First-principles data

We ran r²SCAN on ruthenium substituted for silicon at the (113) twin boundary in C54-structured TiSi2 (substituting on the most compressed Si site, one solute atom per 0.72 nm², with a the shortest axis and c the longest) (remark: not checked against measurements) and found that its solute binding energy relative to a substitutional site in bulk TiSi2, negative if bound is -1.01 eV.